Calculated properties

N diffusion along the coincidence interface of Ru(0001) with Si-terminated 3C-SiC(111), 4:3 lattice match, 30° rotation, strains of 1.4% and 1.4% in SiC | DFT (PBEsol) (remark: the same calculation in r2SCAN missed its lab check; an idealized interface) | energy of the substitutional N above the most stable state of N there: 1.63 eV | energy of the interstitial N above the most stable state of N there: 0.00 eV
Pt2Al3 (space group P-3m1), free-standing (01-12) slab, 1.06 nm thick,, at 300 K, for charge transport in the [2-1-10] direction in a slab of 15 atomic planes | PBEsol + non-self-consistent spin-orbit coupling on rescaled r2SCAN geometries (remark: not checked against measurements) | ballistic conductance per width: 6.24 G₀/nm | ballistic conductance per cross-sectional area: 0.458 ×10¹⁵ S/m² | ratio to the bulk's ballistic conductance per area: 0.958 | ratio to the bulk's conductivity (at the same constant relaxation time): 0.643
15.7 F per nm² adsorbed on Ir(111) bearing a (2×2) quarter-monolayer of O in fcc hollows, periodic surface cell, 1.02 nm² in area | RPBE//r2SCAN+rVV10 (remark: a rebuilt layer, which a real surface needn't reach; r2SCAN+rVV10 missed its lab check on level shifts) | work function: 7.83 eV | change in work function from the unmodified surface: 2.40 eV
SnO2 (amorphous), one Ar atom, at one cell's bottleneck, in a ring of 5 Sn and 5 O atoms, centred 1.1 Å from the nearest atom of the undisturbed glass, closest contact Ar to O 2.54 Å | transition-state theory on r2SCAN+rVV10 (remark: not checked against measurements; a learned potential made the glass; bonds of the glass change; a lower path may be missing; uncertain by an order of magnitude or more; a real film may be far more permeable) | log10 of the permeability in mol/(m s Pa) (that cell's, dilute gas, 25 °C): -98.4 | log10 of the permeability in mol/(m s Pa) (that cell's, dilute gas, 200 °C): -67.3 | log10 of the permeability in mol/(m s Pa) (that cell's, dilute gas, 400 °C): -51.5
GaN, pair made of substitutional In on the Ga site and a Ga monovacancy (In_Ga–V_Ga), charge -2, spin 1/2, about Cs symmetry, nucleus: N with 4 Ga at 1.94 to 1.97 Å, 2.96 Å from the atom with the most spin, mean of 2 alike | HSE06 hybrid DFT | principal ¹⁴N hyperfine value (smallest in size): 3.17 MHz | principal ¹⁴N hyperfine value (middle in size): 3.21 MHz | principal ¹⁴N hyperfine value (largest in size): 9.97 MHz | core-polarization part of the isotropic ¹⁴N hyperfine coupling: -2.12 MHz
hydroxylated (0001) surface of α-quartz SiO2 (geminal silanols, 9.7 OH/nm²), ordered monolayer of the aminosilane C10H16F9NSi (O-H* + R-SiMe2(NMe2) → O-SiMe2R* + HNMe2, R = 1H,1H,2H,2H-perfluorohexyl), 2-molecule cell, 3.25 molecules/nm² | r2SCAN+rVV10 on rev-vdW-DF2 geometries (remark: this kind of calculation missed its lab check; such changes were mostly too negative) | change in work function on coating (the step in the vacuum level, with no band bending): 0.38 eV
GaAs (space group F-43m), Fe on Ga's site at the As core of the perfect 60° dislocation, Burgers vector 1/2⟨110⟩, line along ⟨110⟩, glide plane (111), core structure: glide set, with a 5/7 ring and a single period, one defect per 16.0 Å of line | dielectric-dependent r2SCAN hybrid on r2SCAN geometries (remark: the same calculation in r2SCAN missed its lab check in Si; includes the potential of a charged line, which depends on the cell) | binding energy to the dislocation (positive if they attract, charge -1): 0.40 eV
gaseous pentacarbonyliron (Fe(CO)5), O atom (bonded to C; the higher in binding energy of 2 such; one of 2 alike), isolated molecule | all-electron r2SCAN ΔSCF on r2SCAN+rVV10 geometries | core-level O 1s binding-energy shift (relative to O bonded to 2 H in gaseous H2O): 0.43 eV
alpha-Al2O3 (space group R-3c), substitutional Ta on the Al site (Ta_Al), charge -1, spin 3/2, about C3 symmetry, nucleus: O with 4 Al at 1.85 to 2.00 Å, 3.23 Å from the atom with the most spin, mean of 3 alike | HSE06 hybrid DFT | net p spin on the atom (in its PAW sphere): 0.003 electrons
pseudomorphic Si0.5Ge0.5 on Si(001), Si atom (bonded to 2 Si at 2.35 to 2.61 Å and 2 Ge at 2.40 to 2.48 Å; 2.0 Å from the defect's centre; 4.6 Å into the Si0.5Ge0.5 from the interface) at a Si vacancy (charge -2; 3.5 Å into the Si0.5Ge0.5 from the interface) in a stack | r2SCAN ΔSCF on HSE06 geometries (remark: atoms' shifts narrowly missed their lab check; one small model of the interface; the frozen core made Si's shifts 12% too large in test molecules) | core-level Si 2p binding-energy shift (relative to the same atom without the defect): -0.69 eV
amorphous In-Ga oxide (In:Ga = 1:2), O atom (bonded to 3 Ga; 3.79 Å from the defect) at an O vacancy holding one H (charge +1; as H on metal; the missing O was bonded to 3 Ga; nearest metals Ga at 1.6 Å, Ga at 2.8 Å, Ga at 2.9 Å, In at 3.1 Å and Ga at 3.5 Å) | LAK on r2SCAN geometries (remark: such values missed their lab check; a learned potential made the glass) | quadrupole coupling C_Q of ¹⁷O: 5.72 MHz
amorphous InGaZnO_x (In/Ga/Zn molar ratio 3/1/1), O atom (bonded to 2 In and 1 Ga; 2.89 Å from the defect) at an O vacancy (charge +2; the missing O was bonded to 4 In; nearest metals In at 2.2 Å, In at 2.5 Å, In at 2.6 Å, In at 2.7 Å and In at 3.1 Å) | LAK on r2SCAN geometries (remark: such values missed their lab check; a learned potential made the glass) | quadrupole coupling C_Q of ¹⁷O: 4.74 MHz
a-In2O3, O atom (bonded to 3 In; 3.61 Å from the defect) at interstitial H (charge -1; as a hydroxyl; nearest metals In at 2.6 Å, In at 2.7 Å, In at 2.8 Å, In at 3.5 Å and In at 3.6 Å) | r2SCAN meta-GGA (remark: such values missed their lab check; a learned potential made the glass; the structure isn't a minimum in HSE06; it may ionize in a larger cell; metals trap two of the electrons, and in HSE06 such forms are almost never as stable as charge +1; includes a lasting rearrangement of the glass) | quadrupole coupling C_Q of ¹⁷O: 5.65 MHz | field-gradient asymmetry η: 0.62
ZnO (P63mc) with Ge on 2.08% of the Zn sites (8.8×10²⁰ cm⁻³), periodic array of neutral dopants, at the undoped r2SCAN lattice, site symmetry 3m, no spin-orbit coupling | HSE06 on r2SCAN geometries (remark: this method missed its lab check) | calculated change in the band gap (undoped host with as many electrons in jellium): -0.192 eV | rise of the absorption edge (undoped host with as many electrons in jellium): 1.503 eV | optical effective mass (undoped host with as many electrons in jellium): 0.479 m_e | unscreened plasma energy (undoped host with as many electrons in jellium): 2.25 eV
V_Ge near the SiO2/Ge(001) interface, depth 3.4 Å in Ge (interface 1), site coordinated by 4 Ge | HSE06 hybrid DFT (remark: one site in one model; a nearby site is lower; a lower state of another sort isn't counted; not converged with the cell's size; this method missed its lab check) | effective correlation energy U (charge 0): 0.16 eV | effective correlation energy U (charge -1): 0.24 eV
isolated Pd adatom on Al(111) | transition-state theory on RPBE with r2SCAN+rVV10's prefactor (remark: the same calculation in r2SCAN+rVV10 missed its lab check on barriers; only a scale, as the barrier is under 3 kT) | rate per path of hopping in the easiest direction (25 °C): 1.7e+11 s⁻¹ | rate per path of hopping in the easiest direction (100 °C): 2.8e+11 s⁻¹ | rate per path of hopping in the easiest direction (250 °C): 5.2e+11 s⁻¹ | rate per path of hopping in the easiest direction (400 °C): 7.4e+11 s⁻¹